the reaction 2 Rh(acac)3(g) + 9 Al(N(CH3)2)3(g) + 15/2 H2(g) → Rh2Al9(s) + 6 CH3CHCH2(g) + 27 CH3NCH2(g) + 6 C2H4(g) + 12 H2O(g) (acac: acetylacetonate) was studied in ωB97M-V with measured sublimation enthalpies and rev-vdW-DF2's formation energy of the solid (remark: this method missed its lab check), where its reaction enthalpy at 298 K equals 29.04 eV.

Within ωB97M(2)//PBE0-D3(BJ), the gas-phase reaction Al(CH3CH(CH2)CH3)2(hfac) → Al(CF2C(O)CHC(CF3)O)(CH3CH(CH2)CH3) + CH3CH(CH2F)CH3 (hfac: hexafluoroacetylacetonate) (remark: not checked against measurements) is found to have a reaction enthalpy at 298 K of 112.6 kJ/mol.

The reaction In* + PMe3(g) → In(PMe3)* at a top In atom (originally bonded to 3 O and 3 F) on In2O3(111) (bixbyite, Ia-3, fluorinated surface, 3.4 F/nm²) (1.78 nm² slab cell) was studied in RPBE//r2SCAN+rVV10 (remark: not checked against measurements; a state may be metastable), where its reaction energy of the ligand's uptake equals -0.15 eV.

Within RPBE//rev-vdW-DF2, the dissociation of adsorbed N2O into adsorbed N2 and O on Rh(111) (remark: not checked against measurements) is found to have a reaction energy (each species adsorbed separately) of -2.58 eV.

Within TASK on r2SCAN geometries, ZnO:H (P6_3mc, N_H = 8.8×10²⁰ cm⁻³, substitutional on 2.08% of the O sublattice) (periodic doping, neutral charge state, lattice vectors held at pristine r2SCAN values, 3m symmetry at the dopant, SOC off) (remark: not checked against measurements; another form is close in energy, and other methods may prefer it) is found to have a shift of the valence band edge on doping (aligned at the host's cores) of -0.033 eV, a spectral weight kept by the valence band edge of 91 %, a share of the valence band edge on H of 0.0 %, a shift of the conduction band edge on doping (aligned at the host's cores) of 0.089 eV, a spectral weight kept by the conduction band edge of 97 % and a share of the conduction band edge on H of 1.7 %.

An O atom (bonded to 1 In, 1 Ga and 2 Zn; 2.48 Å from the defect) at interstitial H (charge -1; as a hydroxyl; nearest metals Zn at 2.4 Å, Zn at 2.5 Å, Ga at 2.5 Å, Zn at 2.9 Å and Zn at 3.1 Å) in amorphous InGaZnO4 cooled from the melt at 270 K/ps was studied in HSE06 on r2SCAN geometries (remark: such values missed their lab check; a learned potential made the glass; metals trap two of the electrons, and in HSE06 such forms are almost never as stable as charge +1), where its quadrupole coupling C_Q of ¹⁷O equals 2.52 MHz.

Substitutional platinum on the indium site in InP (indium phosphide) (defect charge of -1) was studied in HSE (remark: rough, as its electronic state depends on the k-points; the force constants are rough), where its on-site force constant of Pt (softest direction) equals 5.7 eV/Å², its on-site force constant of Pt (intermediate direction) equals 12.0 eV/Å² and its on-site force constant of Pt (stiffest direction) equals 12.0 eV/Å².

W (space group Im-3m, cubic) ((111) biaxial tension, equal in-plane strains, zero out-of-plane normal stress) was studied in r²SCAN (remark: past the first instability in r2SCAN), where its lowest phonon frequency (over a small supercell's wavevectors without the translations, negative if imaginary, at 12% biaxial strain) equals -0.58 THz, its lowest phonon frequency (over a small supercell's wavevectors without the translations, negative if imaginary, at 14% biaxial strain) equals -2.14 THz and its lowest phonon frequency (over a small supercell's wavevectors without the translations, negative if imaginary, at 16% biaxial strain) equals -2.75 THz.

Within r2SCAN-D4/SMD//B3LYP-D4, the solution-phase oxidation by HO2⁻ of the Si–Si linkage in Si(SiH3)3–SiH3 (a cluster mimicking silicon, with water as solvent) (3 extra explicit H2O, [etchant] = 1 M, multistep oxidation pathway) (remark: this method missed its lab check) is found to have a Gibbs energy barrier at 25 °C (largest rise from the reactants or any minimum reached first) of 40.6 kJ/mol and a log10 of the Eyring rate per bond in s⁻¹ (25 °C, 1 mol/L of etchant) of 5.7.

Within PBE0-D3(BJ) on r2SCAN+rVV10 geometries, the reaction Mg-O + HF → Mg-F + H-O of one molecule with one Mg-O bond in vitreous MgSiO3 (one site picked for a low TS, d(Mg–O) = 2.03 Å, CN(attacked Mg) = 5 O, CN(leaving O) = 1 Si + 2 Mg, angles to the bond at O = 132°, 134°) (remark: a learned potential made the glass; the molecule falls apart with no barrier; the attacked bond doesn't fully break) is found to have a theoretical gap of the cell at Γ (in the product) of 6.66 eV.

polar o-phase (Pca21) Hf0.25Zr0.75O2 containing uncompensated O vacancies at a site concentration of 6.25% (zero external stress, random alloy modelled by one Zr24Hf8O60 SQS) was studied in HSE (remark: not checked against measurements), where its lattice constant a equals 5.253 Å, its lattice constant b equals 5.053 Å and its lattice constant c equals 5.053 Å.

The reaction NH3(g) + CH3* → NH2* + CH4(g) (exchange with a surface group; the molecule's H atom bonds to the surface group's C atom, and the rest of the molecule stays on the surface) at a surface Ga atom on otherwise hydrogen-covered (0001) face of GaN subjected to +1.5% strain parallel to the surface (θ(H) = 3/4, H adsorbed on a neighbouring Ga atom, in-plane cell area 1.08 nm²) was studied in rev-vdW-DF2//r2SCAN+rVV10 (remark: not checked against measurements), where its activation barrier (from the adsorbed state) equals 1.45 eV, its transition-state energy (relative to the separated reactants) equals -0.27 eV and its reverse barrier (from the adsorbed products) equals 0.27 eV.

A surface Si atom (bonded to 3 Co and 3 Si, and to F of the adsorbate; 0.1 Å below the adsorbate-free surface's top heavy atom; one of 2 alike) beside reacted NF3 (split into N (on Co and Si) and 3 × F (on Si)) on bare CoSi2(111), ending in a Si-Co-Si trilayer (coverage 0.91 per nm²) was studied in RPBE ΔSCF on r2SCAN+rVV10 geometries (remark: its lab check passed, but had no case like this; other products may be lower), where its core-level Si 2p3/2 binding energy (from the Fermi level, calibrated to one measured line) equals 99.97 eV and its core-level Si 2p3/2 binding-energy shift (relative to the substrate's own line) equals 0.48 eV.

Within r2SCAN+rVV10, adsorbed SiF2 on bare Mo(110) (intact molecule, surface coverage 0.89 nm^-2) is found to have a deformation energy of the surface of 0.07 eV, a deformation energy of the adsorbate of 0.08 eV, an interaction energy of the deformed adsorbate and surface of -3.04 eV, a nonlocal dispersion term of the adsorption energy of -0.25 eV, a zero-point energy change on adsorption of 0.04 eV and a highest harmonic wavenumber of the adsorbate of 882 cm-1.

Within RPBE, Al_Sc at the Al3Sc(111)/α-quartz SiO2(0001) coincidence interface with O-terminated SiO2 (interface area per antisite atom 0.87 nm², commensurate at 3:4 surface cells, 30° twist, SiO2 strains 1.7% / 1.7%) (remark: the same calculation in r2SCAN missed its lab check; an idealized interface, with no sites tried inside the SiO2; the partner has distorted; a lower structure may exist; the conductor would break within itself first; the fracture surfaces are metastable; the bare oxygen-rich face may have a lower form) is found to have a Rice-Wang change in the work of separation per antisite atom (negative if embrittling) (antisite atom on the Al3Sc fracture surface) of -0.42 eV.

Within ωB97M-V//ωB97X-D3(BJ), the gas-phase dissociation CH2=CF⁻ → C2HF + H⁻ (parent molecule: 1-fluorovinyl radical) (remark: not checked against measurements) is found to have a dissociation energy at 0 K of 2.97 eV.

Shear displacement of 1/2[1-11] across the (110) slip plane in Nb (space group Im-3m, cubic) (3% out-of-plane tensile strain, with work against the resulting constant stress counted in the energy) was studied in LDA on r2SCAN geometries (remark: not checked against measurements), where its unstable stacking fault energy (relaxed only along the normal) equals 635 mJ/m².

Within rev-vdW-DF2, the reaction Ru(Me-amd)2(CO)2* → Ru(CH3NC(CH3)NCH2)(Me-amd)(CO)2* + H* on Ru(0001) precovered with 10.1 H per nm² (1.59 nm² cell, Me-amd: N,N'-dimethylacetamidinate) (remark: this method missed its lab check on clean surfaces' barriers; the search may have missed a lower arrangement of the layer; it binds differently on the clean surface) is found to have an energy of the transition state less that on the clean surface, both relative to the gas of 0.84 eV.

the gas-phase reaction SiCl(CH3)3 + Si(NH2)(OSiH3)3 → Si(CH3)3(NH2) + SiCl(OSiH3)3 (second reactant: a molecular model of an amino group on oxide; surface modeled: silicon oxynitride) was studied in ωB97X-D3(BJ), where its Si-N distance (new bond in the first product) equals 1.73 Å, its Si-N Mayer bond order (new bond in the first product) equals 1.15, its Hirshfeld charge on the Si in the first product equals 0.41 e, its Si-Cl distance (new bond in the second product) equals 2.06 Å, its Si-Cl Mayer bond order (new bond in the second product) equals 1.12 and its Hirshfeld charge on the Si at the reaction site in the second product equals 0.57 e.

C at the Rh(111)/TiN(111) coincidence interface with N-terminated TiN (one solute per 1.00 nm² of interface, lattice-matched at 16:13 surface cells with a 13.9° twist, mismatch strain of -0.4% and -0.4% taken up by TiN) was studied in r²SCAN (remark: this method missed its lab check; an idealized interface, with no sites tried inside the TiN; the host has moments that may be an artifact), where its Rice-Wang change in the work of separation per solute atom (negative if embrittling) (solute on the Rh fracture surface) equals -0.66 eV and its change in the work of separation per area (solute on the Rh fracture surface) equals -0.11 J/m².

intermetallic ScAl (space group Pm-3m, cubic) was studied in r²SCAN, where its mean Bader charge of Sc equals 1.28 e and its mean Bader charge of Al equals -1.28 e.

NH-precovered Ir(111) (7.8 NH per nm²) with adsorbed N2H4 (slab cell with a surface area of 1.03 nm²) was studied in rev-vdW-DF2 (remark: this method missed its lab check on clean surfaces; the layer rearranges into a higher form than its reference, and a lower one may exist), where its adsorption energy (negative if bound) equals -0.77 eV and its change in adsorption energy from the clean surface (positive if weaker) equals 0.96 eV.

Within HISS, substitutional Mg on an Ga site with added H near the amorphous Al2O3/amorphous InGa3Zn2O8 interface (2.3 Å deep in a-InGa3Zn2O8, measured from interface 1) (remark: one site in one model; not checked against measurements) is found to have a passivation reaction energy (negative if exothermic) exchanging atoms with H2 molecules (Fermi level at mid-gap of amorphous InGa3Zn2O8) of -2.48 eV.

Within HSE06 on r2SCAN geometries, a Zn atom (neighbours O at 1.92, 1.95, 1.96 and 2.03 Å; nearest metal Zn at 2.87 Å; 4.13 Å from the defect) at an O vacancy (charge +1; the missing O was bonded to 1 In and 2 Zn; nearest metals Zn at 1.5 Å, In at 2.0 Å, Zn at 2.6 Å, Zn at 3.3 Å and Zn at 3.4 Å) in amorphous In-Ga-Zn oxide (In:Ga:Zn = 2:1:3) (remark: a learned potential made the glass; it may ionize in a larger cell; this form is never the stable one in HSE06) is found to have a net s spin on the atom (in its PAW sphere) of 0.007 electrons, a net p spin on the atom (in its PAW sphere) of 0.007 electrons and a net d spin on the atom (in its PAW sphere) of 0.003 electrons.

Within ωB97X-D3(BJ), gaseous RuF2(CO)4 (name: tetracarbonyldifluororuthenium) is found to have a Hirshfeld charge on the Ru atom of 0.41 e, a Hirshfeld charge on each F atom of -0.37 e, a least positive Hirshfeld charge on one carbonyl ligand of 0.03 e and a most positive Hirshfeld charge on one carbonyl ligand of 0.14 e.

wurtzite AlN containing 16.7 at.% scandium relative to total cations ((0001) film, equibiaxial strain +2%, one SQS realization, cell contents Al40Sc8N48) was studied in HSE06 on r2SCAN+rVV10 geometries (remark: this method missed its lab check), where its theoretical band gap (counting any defect levels) equals 4.76 eV.

wurtzite AlN with substitutional Mg (4.17% of cations) and substitutional O (4.17% of anions) (zero external stress, random alloy modelled by one Al46Mg2N46O2 SQS) was studied in HSE (remark: the same calculation in r2SCAN+rVV10 missed its lab check), where its electromechanical coupling kt² equals 7.7 %.

Within GGA-PBEsol, wurtzite AlN with Ga on 16.7% of the cation sites (stress-free, one quasi-random Al40Ga8N48 cell, single domain) (remark: not checked against measurements) is found to have an elastic constant C11 of 372 GPa, an elastic constant C12 of 135 GPa, an elastic constant C13 of 103 GPa, an elastic constant C33 of 365 GPa and an elastic constant C44 of 106 GPa.

Within RPBE//rev-vdW-DF2, SiHOC(CH3)(CHC(CH3)(O)) adsorbed on the Ni(111) surface (remark: the same calculation in rev-vdW-DF2 missed its lab check) is found to have a formation energy (against CH4(g), H2O(g), SiH4(g) and H2(g)) of 5.79 eV.

the reaction Ru(chd)(CO)3(g) + SiHCl3(g) → RuSi(s) + C6H6(g) + 3 CO(g) + 3 HCl(g) (chd: 1,3-cyclohexadiene) was studied in CCSD(T) with measured sublimation enthalpies and rev-vdW-DF2's formation energy of the solid, where its reaction enthalpy at 298 K equals 2.49 eV.

Within PBEsol on HSE06 geometries, an oxygen–oxygen defect pair (O_i–O_i) in beta-Ga2O3 (charge +1, spin 1/2, about C1 symmetry, nucleus: O with 1 O at 1.43 Å and 2 Ga at 1.89 to 1.94 Å, 2.46 Å from the atom with the most spin) (remark: this charge is never the stable one) is found to have an isotropic ¹⁷O hyperfine coupling a of -2.36 MHz, an axial ¹⁷O hyperfine coupling b (A∥ = a + 2b) of -7.58 MHz, a quadrupole coupling eQVzz/h of ¹⁷O of -14.7 MHz and a net spin on the atom (in its Voronoi cell) of 0.039 electrons.

a Sn adatom on Ag(111) was studied in r2SCAN+rVV10, where its distance to the nearest Ag atom (at its lowest site) equals 2.74 Å, its height above the clean surface's outermost atom (at its lowest site) equals 2.13 Å, its Bader charge (at its lowest site) equals 0.33 e, its magnitude of its Hirshfeld spin moment (at its lowest site) equals 0.00 μB and its energy in the hcp hollow less that in the fcc hollow equals 0.046 eV.